(100) WTiO$_{5}$ surface in C2/m by band alignment in G0W0 (on r²SCAN's bands) → ionisation energy by G0W0 9.97 eV, electron affinity by G0W0 at the most stable face 6.71 eV
(001) Hg$_{2}$H$_{3}$F$_{3}$O$_{2}$ surface in P2$_{1}$ by band alignment in G0W0 (on r²SCAN's bands) → ionisation energy by G0W0 10.00 eV, electron affinity by G0W0 5.20 eV